{"compound": "VTaO5", "space_group": "P2/m", "method": "DFT-PBE", "V-site bond length averaged over the 6 nearest neighbours [angstrom]": 1.976}